Calculated properties

DFT (PBE) predicts that a (100)-oriented TiMoN surface [#119] (8.5 Å thick layer) has an E_vac − EF of 3.72 eV.

r2SCAN meta-GGA predicts that an isolated sheet of ordered Hf0.5Zr0.5SeTe [#10] (1-layer-thick film) has an E_vac − EF of 5.04 eV.

DFT (PBEsol) predicts that a (100)-oriented RhNiAs surface [#129] (5.3 Å thick layer) has an E_vac − EF of 4.97 eV.

DFT (PBE) gives Si substituting for Ga in a sheet of GaSe (under +2% of biaxial strain in its plane, 1 in 18) (remark: doubtful) an E_vac − EF of 3.76 eV.

DFT (PBE) gives a (100)-oriented Ti2CSi surface [#11] (14.0 Å thick layer) an E_vac − EF of 3.53 eV.

PBEsol+D3(BJ) predicts that a (100)-oriented BaAl4 surface [#139] (13.6 Å thick layer) has an E_vac − EF of 3.51 eV.

r2SCAN meta-GGA predicts that a (110)-oriented MoGeSi surface [#107] (11.5 Å thick layer) has an E_vac − EF of 4.15 eV.

r2SCAN meta-GGA predicts that a (110)-oriented NaCl-type stannous selenide surface (10.5 Å thick layer) (remark: doubtful) has an E_vac − EF of 4.18 eV. In the lab, SnSe (Pnma) shows a work function of 3.9 eV.

DFT (PBE) predicts that the (10-10) surface of Ti [P6/mmm] (16.7 Å film) has an E_vac − EF of 3.36 eV. Experiment gives Ti (P63/mmc) a work function of 4.33 eV (approximate).

DFT (PBE) gives Sb_Ge in a sheet of germanium(IV) selenide (1-in-12 replacement) an E_vac − EF of 5.56 eV.

r2SCAN meta-GGA gives a (10-10)-oriented Ti2CN surface [#164] (5.2 Å thick layer) an E_vac − EF of 2.89 eV.

DFT (PBEsol) gives a (11-20)-oriented ordered Ta0.5Nb0.5C surface [#166] (9.4 Å thick layer) an E_vac − EF of 3.99 eV.

DFT-LDA gives a sheet of HfSnS2Se2 [Pm] (1 layer) an E_vac − EF of 6.00 eV.

DFT (PBE) predicts that a (010)-oriented FeTeS surface [#14] (11.8 Å thick layer) (remark: doubtful) has an E_vac − EF of 4.81 eV.

DFT (PBE) gives a (010)-oriented TaWMo surface [#42] (4.5 Å thick layer) an E_vac − EF of 4.62 eV.

DFT (PBE) gives a (010) film of PtNiGeSi (about 12 Å thick) an E_vac − EF of 4.69 eV.

DFT (PBEsol) predicts that a (100)-oriented Ni2GaAs surface [#31] (3.5 Å thick layer) has an E_vac − EF of 4.57 eV.

r2SCAN+rVV10 gives the (010) surface of Hf4CN [Cmmm] (3.8 Å film) an E_vac − EF of 3.75 eV.

DFT (PBE) predicts that a (110)-oriented C11b tungsten silicide surface (9.1 Å thick layer) has an E_vac − EF of 4.33 eV. As measured, WSi2 (I4/mmm) has a work function of 4.7 eV (300 K).

r2SCAN+D3(BJ) predicts that an isolated sheet of 3R-niobium(IV) sulfide (3-layer stack) has an E_vac − EF of 6.27 eV.

DFT (PBE) predicts that a (11-20)-oriented WPb2 surface [#180] (10.2 Å thick layer) has an E_vac − EF of 3.83 eV.

DFT (PBEsol) gives a thin film exposing the (10-10) face of metallic silver (≈10 Å thick, Ag → Cu substitution at the outermost Ag sites) an E_vac − EF of 4.64 eV.

DFT (PBEsol) gives a (111)-oriented Co3Fe surface [#221] (8.0 Å thick layer) an E_vac − EF of 5.20 eV.

DFT (PBEsol) predicts that a (100)-oriented ScTaB2 surface [#31] (6.3 Å thick layer) has an E_vac − EF of 3.68 eV.